Calculated properties

Task: estimate the r²SCAN result for B substituting for Si at the C54-TiSi2(010)/Si(001) interface (0.67×10¹⁴ cm⁻²) (remark: another sort of site lies lower; the contact is strongly strained; the reference site may not be converged; an idealized interface; this method failed its lab check).
Answer: segregation energy from bulk Si -0.91 eV and segregation energy E_seg referenced to C54-TiSi2 bulk (negative = favors interface) -1.94 eV

Q: What does r²SCAN give for Cu as an interstitial at the interface of In0.5Al0.5As on In0.5Ga0.5As(001) (1.44×10¹⁴ per cm²)?
A: The dopant energy at the interface relative to that in bulk In0.5Ga0.5As is 0.06 eV, the dopant energy at the interface relative to that in bulk In0.5Al0.5As is -0.02 eV and the E(dopant in In0.5Al0.5As) − E(dopant in In0.5Ga0.5As) is 0.08 eV.

Q: What does HSE give for P in place of Si at the interface of TaSi2(10-10) on Si(001) (1.12×10¹⁴ per cm²) (remark: the contact is strongly strained; the reference site may not be converged; an idealized interface; the same calculation in r2SCAN failed its lab check)?
A: The segregation energy from bulk Si is -1.06 eV, the dopant energy at the interface relative to that in bulk TaSi2 is -0.53 eV and the partitioning energy (bulk TaSi2 minus bulk Si) is -0.53 eV.

Q: What does HSE give for interstitial H at the Si0.5Ge0.5/Si(110) interface (1.19×10¹⁴ cm⁻²) (remark: the alloy is an ordered stand-in)?
A: The segregation energy from bulk Si is 0.01 eV, the dopant energy at the interface relative to that in bulk Si0.5Ge0.5 is -0.02 eV and the partitioning energy (bulk Si0.5Ge0.5 minus bulk Si) is 0.03 eV.

Task: estimate the r²SCAN result for interstitial O at the GaAs/Ge(001) interface (1.55×10¹⁴ cm⁻²) (remark: a nearly equal site gives another shift).
Answer: segregation energy from bulk Ge -0.10 eV, dopant energy at the interface relative to that in bulk GaAs -0.56 eV, partitioning energy (bulk GaAs minus bulk Ge) 0.46 eV and change in the band offsets of GaAs relative to Ge 0.07 eV

Task: estimate the HSE result for P_Si substitutional impurity at the Er3Si5(0001)∥Si(111) interface (1.3×10¹⁴ cm⁻²) (remark: a lone dopant may differ; an idealized interface; the same calculation in r2SCAN failed its lab check).
Answer: segregation energy from bulk Si -0.86 eV, dopant energy at the interface relative to that in bulk Er3Si5 0.03 eV and partitioning energy (bulk Er3Si5 minus bulk Si) -0.89 eV

Q: What does HSE give for Ga-site Zn at the interface of HfN(111) with GaN(0001) (2.85×10¹⁴ cm⁻²) (remark: another sort of site lies lower; the reference site may not be converged; a lone dopant may differ; an idealized interface; the same calculation in r2SCAN failed its lab check on Si and Ge)?
A: The dopant energy at the interface relative to that in bulk GaN is -1.47 eV.

Task: estimate the HSE result for Zn in place of Ga at the interface of Au(001) on GaAs(001) (1.56×10¹⁴ per cm²) (remark: an idealized interface; the same calculation in r2SCAN failed its lab check on Si and Ge).
Answer: dopant energy at the interface relative to that in bulk GaAs -0.87 eV

Q: What does r²SCAN give for interstitial Na at the SiO2/Si0.5Ge0.5(001) interface (1.62×10¹⁴ cm⁻²) (remark: a nearly equal site gives another shift; a lone dopant may differ; an idealized interface; this method failed its lab check)?
A: The dopant energy at the interface relative to that in bulk Si0.5Ge0.5 is -1.95 eV.

Task: estimate the r²SCAN result for N in place of Si at the interface of Ti5Si3(0001) on Si(111) (0.49×10¹⁴ per cm²) (remark: another sort of site lies lower; the contact is strongly strained; the reference site may not be converged; an idealized interface; this method failed its lab check).
Answer: segregation energy from bulk Si -4.35 eV and dopant energy at the interface relative to that in bulk Ti5Si3 -3.90 eV

Task: estimate the HSE result for Pt-for-Er substitution at the Er3Si5/Si interface, Er3Si5(0001) ∥ Si(111) (1.3×10¹⁴ cm⁻²) (remark: another sort of site lies lower; an idealized interface; the same calculation in r2SCAN failed its lab check).
Answer: dopant energy at the interface relative to that in bulk Er3Si5 0.16 eV

Q: What does r²SCAN give for S in place of Si at the interface of NiSi(001) on Si(001) (1.12×10¹⁴ per cm²) (remark: a nearly equal site gives another shift; the contact is strongly strained; the reference site may not be converged; an idealized interface; this method failed its lab check)?
A: The segregation energy from bulk Si is -2.12 eV, the dopant energy at the interface relative to that in bulk NiSi is -1.69 eV and the partitioning energy (bulk NiSi minus bulk Si) is -0.43 eV.